DFT results

sodium lithium tantalum oxide NaLiTa2O6 in R3, No. 146, 2/2 SL; SCAN; electron effective mass: 0.94 m_e
CrCu3 intermetallic in Pm-3m, No. 221; rMS-RPBEl (remark: not the ground state); calculated band gap: 0.0 eV
SrRhO in P42/mmc; r²SCAN; volume: 18 Å³/atom
yttrium lutetium chromium oxide YLuCr2O8 in I-4m2, No. 119, 1/1 SL; SevenNet-l3i5 (machine-learned potential); volume: 13 Å³/atom